Simulation summary

At the r²SCAN+rVV10 level, LiCaBi in Pnma (at a temperature of 600 K) shows a 50% thermal conductivity accumulation frequency of 38 1/cm and a 90% thermal conductivity accumulation frequency of 71 1/cm.
According to r²SCAN+U, KCr(SO4)2 in P-3 (at 300 K) has a 50% thermal conductivity accumulation frequency of 66 1/cm and a 90% thermal conductivity accumulation frequency of 347 1/cm.